{"compound": "TiHf2Zr3GeSi2", "space_group": "Amm2, orthorhombic", "method": "DFT (LDA)", "remark": "doubtful: it includes the strain energy of another functional's geometry", "energy of mixing ΔE_mix (reference states: Zr3Ti3GeSi2 and Zr3Hf3GeSi2, both in space group P-62m) [meV/atom]": 4.796}